First-principles data

## La2NiGa (space group P21/m)
r2SCAN results
unscreened Drude plasma energy: 2.62 eV
lowest of the three principal unscreened plasma energies: 2.12 eV
energy of the lowest plasmon mode: 12.15 eV
solar absorptance of an opaque sample: 44 %
T_vis of a 10 nm film: 22 %
hyperbolic window width: 0.00 eV

## Ca2LaGa3 (space group Cmmm)
r2SCAN results
unscreened Drude plasma energy: 3.90 eV
lowest of the three principal unscreened plasma energies: 3.75 eV
energy of the lowest plasmon mode: 11.24 eV
LSPR quality factor −ε′/ε″ (λ = 633 nm): 0.27
solar absorptance of an opaque sample: 37 %
T_vis of a 10 nm film: 23 %

## ordered Ta0.625Nb0.375 (space group P4/mmm)
r2SCAN results
unscreened Drude plasma energy: 8.37 eV
lowest of the three principal unscreened plasma energies: 8.05 eV
LSPR quality factor −ε′/ε″ (λ = 633 nm): 0.34
solar absorptance of an opaque sample: 32 %
T_vis of a 10 nm film: 36 %
⟨ε_2^inter⟩ (800–2500 nm): 8.0

## ordered Mg2.5Zn0.5Ga2 (space group P4/mmm)
r2SCAN results
unscreened Drude plasma energy: 9.37 eV
lowest of the three principal unscreened plasma energies: 9.29 eV
energy of the lowest plasmon mode: 12.95 eV
LSPR quality factor −ε′/ε″ (λ = 633 nm): 5.4
solar absorptance of an opaque sample: 13 %
T_vis of a 10 nm film: 36 %

## Hf3Co2Ir (space group P4/mmm)
r2SCAN results
unscreened Drude plasma energy: 4.28 eV
lowest of the three principal unscreened plasma energies: 3.07 eV
energy of the lowest plasmon mode: 15.89 eV
solar absorptance of an opaque sample: 49 %
T_vis of a 10 nm film: 30 %
hyperbolic window width: 0.00 eV

## La2RhGe (space group P21/m)
r2SCAN results
unscreened Drude plasma energy: 2.68 eV
lowest of the three principal unscreened plasma energies: 1.73 eV
energy of the lowest plasmon mode: 11.45 eV
solar absorptance of an opaque sample: 49 %
T_vis of a 10 nm film: 30 %
hyperbolic window width: 0.00 eV

## CaYAu2 (space group Amm2)
r2SCAN results
unscreened Drude plasma energy: 4.04 eV
lowest of the three principal unscreened plasma energies: 3.34 eV
energy of the lowest plasmon mode: 11.89 eV
LSPR quality factor −ε′/ε″ (λ = 633 nm): 0.65
solar absorptance of an opaque sample: 35 %
T_vis of a 10 nm film: 43 %

## ordered Sr0.5Ca0.5Sn (space group Pmc21)
r2SCAN results
unscreened Drude plasma energy: 2.05 eV
lowest of the three principal unscreened plasma energies: 1.58 eV
energy of the lowest plasmon mode: 11.65 eV
solar absorptance of an opaque sample: 58 %
T_vis of a 10 nm film: 22 %
hyperbolic window width: 0.00 eV

## YCuP2 (space group P4/nmm)
r2SCAN results
unscreened Drude plasma energy: 5.20 eV
lowest of the three principal unscreened plasma energies: 1.18 eV
energy of the lowest plasmon mode: 17.69 eV
solar absorptance of an opaque sample: 48 %
T_vis of a 10 nm film: 38 %
hyperbolic window width: 1.02 eV

## Sc4Co2NiGa (space group R-3m)
r2SCAN results
unscreened Drude plasma energy: 3.59 eV
lowest of the three principal unscreened plasma energies: 3.38 eV
energy of the lowest plasmon mode: 13.84 eV
solar absorptance of an opaque sample: 48 %
T_vis of a 10 nm film: 30 %
hyperbolic window width: 0.00 eV

## Mg2MnNi2 (space group Immm)
r2SCAN results
unscreened Drude plasma energy: 5.05 eV
lowest of the three principal unscreened plasma energies: 4.77 eV
energy of the lowest plasmon mode: 12.23 eV
LSPR quality factor −ε′/ε″ (λ = 633 nm): 0.42
solar absorptance of an opaque sample: 37 %
T_vis of a 10 nm film: 28 %

## Sc2Pd8P (space group Immm)
r2SCAN results
unscreened Drude plasma energy: 3.24 eV
lowest of the three principal unscreened plasma energies: 2.52 eV
energy of the lowest plasmon mode: 9.32 eV
solar absorptance of an opaque sample: 46 %
T_vis of a 10 nm film: 22 %
hyperbolic window width: 0.00 eV

## Ir2SnSi (space group Pmmn)
r2SCAN results
unscreened Drude plasma energy: 5.49 eV
lowest of the three principal unscreened plasma energies: 4.35 eV
energy of the lowest plasmon mode: 20.85 eV
LSPR quality factor −ε′/ε″ (λ = 633 nm): 0.07
solar absorptance of an opaque sample: 45 %
T_vis of a 10 nm film: 30 %

## Zr3Ni2PtAl3 (space group P-62m)
r2SCAN results
unscreened Drude plasma energy: 3.20 eV
lowest of the three principal unscreened plasma energies: 2.45 eV
energy of the lowest plasmon mode: 16.23 eV
solar absorptance of an opaque sample: 43 %
T_vis of a 10 nm film: 21 %
hyperbolic window width: 0.00 eV

## NbCoSi (space group Pnma)
r2SCAN results
unscreened Drude plasma energy: 1.63 eV
lowest of the three principal unscreened plasma energies: 1.30 eV
energy of the lowest plasmon mode: 21.64 eV
solar absorptance of an opaque sample: 43 %
T_vis of a 10 nm film: 18 %
hyperbolic window width: 0.00 eV

## Cr2AlB6 (space group P6/mmm)
r2SCAN results
unscreened Drude plasma energy: 3.43 eV
lowest of the three principal unscreened plasma energies: 3.03 eV
solar absorptance of an opaque sample: 46 %
T_vis of a 10 nm film: 24 %
hyperbolic window width: 0.00 eV
⟨ε_2^inter⟩ (800–2500 nm): 32